First-principles data

Q: What does HSE give for Li2Ba3(O2)4 in No. 2?
A: The net magnetic moment is 0.00 μB per atom.

Q: What does r²SCAN give for Ni4In2RhRuO12 in No. 146?
A: The net magnetic moment is 0.15 μB per atom.

Q: What does r²SCAN give for ordered Ge0.5Si2.5N4 in No. 2?
A: The volume is 10.7 Å³ per atom.

Q: What does r²SCAN give for Sc8Hf6N9 in No. 166 (remark: the magnetic order is undecided)?
A: The net magnetic moment is 0.03 μB per atom.

Q: What does r²SCAN give for SrYMgTaO6 in P-1?
A: The formation energy is -3.39 eV per atom.

Task: estimate the r²SCAN result for a (3-1-21)-oriented surface of Y3As5O12 in No. 146.
Answer: surface energy 0.76 J/m²

Q: What does the study of adsorption in HSE06+D4 (starting from r2SCAN's structures) give for a (110)-oriented surface of AgScHfSe2S2 in No. 91 (slab: large)?
A: The adsorption energy of CO by HSE06+D4 is -0.79 eV.

Task: estimate the r²SCAN result for LiCaYMoO6 in No. 7.
Answer: volume 11.5 Å³ per atom

Q: What does r2SCAN+rVV10 give for Sr4PdSe3 in No. 187?
A: The net magnetic moment is 0.00 μB per atom.

Q: What does HSE06 with spin-orbit coupling where it matters, at 300 K give for ordered Ga0.5Al0.5N in No. 33?
A: The density-of-states mass of the holes in HSE06 is 1.60 mₑ.

Q: What does HSE give for Ba3InAs3 in No. 62?
A: The calculated band gap is 1.05 eV.

Task: estimate the r2SCAN+rVV10 result for ordered CaSn0.5Ge0.5Te2 in No. 160.
Answer: volume 30.7 Å³ per atom